Computed values

LaMgMnGe₂ in I4̄m2, No. 119 by DFT (r2SCAN) => mean atomic volume 21 Å³ per atom
LaZn9Al2 in I41/amd by DFT (r2SCAN) => L* 87, color coordinate a* 0.00, b* coordinate in CIELAB colour space 0.00, C* value in CIELAB color space 0.00
BiZn₂VO₆ in P1̄, No. 2 by DFT (r2SCAN) => stiffness coefficient c24 1.0 GPa, stiffness coefficient c25 8.3 GPa, stiffness coefficient c26 -6.9 GPa, stiffness coefficient c34 6.0 GPa, stiffness coefficient c35 -4.3 GPa, stiffness coefficient c36 2.0 GPa
Na₄ScRh₃O₈ in R3̄m, No. 166 by hybrid DFT (HSE06) => calculated Eg 3.2 eV